| crystal | system | functional | remark | thermodynamic threshold energy at 0 K [eV] |
|---|---|---|---|---|
| gas-phase dissociative ionization e⁻ + MnCp(CO)2(CNMe) → MnCp(CO)2 + CNMe⁺ + 2 e⁻ | CNMe: methyl isocyanide | r2SCAN-D4//ωB97X-D3(BJ) | the double hybrid and the other functionals disagree; a ground state's spin is unsure | 13.41 |
| the gas-phase ion-pair formation e⁻ + Pd(OH)(dmap) → Pd(OH)⁻ + dmap⁺ (rearranged) + e⁻ | dmap: 1-dimethylamino-2-propoxo | B2GP-PLYP-D3(BJ)//ωB97X-D3(BJ) | not checked against measurements | 5.99 |
| gas-phase dissociative ionization e⁻ + As(SMe)3 → As(SMe)2⁺ + SMe + 2 e⁻ | - | ωB97M-V//ωB97X-D3(BJ) | not checked against measurements | 9.24 |
| gas-phase ion-pair formation e⁻ + Si(NMe2)2(OMe) → Si(NMe2)(OMe)⁺ + NMe2⁻ + e⁻ | - | CCSD(T)//ωB97X-D3(BJ) | not checked against measurements | 9.46 |
| gas-phase dissociative electron attachment e⁻ + ScEt3 → ScEt2⁻ + C2H5 | - | r2SCAN-D4//ωB97X-D3(BJ) | not checked against measurements | 2.02 |
| the gas-phase dissociative ionization e⁻ + W(vtms)(CO)4 → W(CO)4 + SiMe3(vinyl)⁺ + 2 e⁻ | vtms: vinyltrimethylsilane | PBE0-D3(BJ)//ωB97X-D3(BJ) | not checked against measurements | 11.00 |
| gas-phase dissociative electron attachment e⁻ + SiF3(hmds) → SiF2(hmds)⁻ + F | hmds: bis(trimethylsilyl)amido | PBE0-D3(BJ)//ωB97X-D3(BJ) | not checked against measurements | 4.95 |
| gas-phase ion-pair formation e⁻ + VH(NHMe)3 → V(NHMe)3⁺ + H⁻ + e⁻ | - | B2GP-PLYP-D3(BJ)//ωB97X-D3(BJ) | not checked against measurements | 7.93 |
| gas-phase dissociative electron attachment e⁻ + Sn(hmds)(OH) → Sn(OH) + hmds⁻ | hmds: bis(trimethylsilyl)amido | ωB97M-V//ωB97X-D3(BJ) | not checked against measurements | 0.92 |
| gas-phase dissociative electron attachment e⁻ + SnMe3(iPr) → SnMe2(iPr)⁻ + CH3 | - | CCSD(T)//ωB97X-D3(BJ) | not checked against measurements | 1.29 |
| gas-phase ion-pair formation e⁻ + BCl(NMe2)2 → BCl(NMe2)⁻ + NMe2⁺ (rearranged) + e⁻ | - | ωB97M-V//ωB97X-D3(BJ) | not checked against measurements | 9.94 |
| the gas-phase dissociative electron attachment e⁻ + MnCp(CO)(CNMe) → MnCp(CO) + CNMe⁻ (as loosely held pieces) | CNMe: methyl isocyanide | PBE0-D3(BJ)//ωB97X-D3(BJ) | not checked against measurements; a ground state's spin is unsure | 1.46 |
| the gas-phase dissociative ionization e⁻ + P(iPr)3 → P(iPr)2⁺ + iPr + 2 e⁻ | - | ωB97M-V//ωB97X-D3(BJ) | not checked against measurements | 9.83 |
| the gas-phase dissociative ionization e⁻ + Si(OMe)3(dmp) → Si(OMe)3⁺ + dmp + 2 e⁻ | dmp: 3-dimethylaminopropyl | PBE0-D3(BJ)//ωB97X-D3(BJ) | not checked against measurements | 10.01 |
| gas-phase dissociative ionization e⁻ + MnCp(CO)(PH3) → Mn(CO)(PH3)⁺ + Cp + 2 e⁻ | - | ωB97M-V//ωB97X-D3(BJ) | not checked against measurements; a ground state's spin is unsure | 9.12 |
| gas-phase dissociative ionization e⁻ + Co(EtCp)H → Co(EtCp)⁺ + H + 2 e⁻ | - | CCSD(T)//ωB97X-D3(BJ) | not checked against measurements | 9.58 |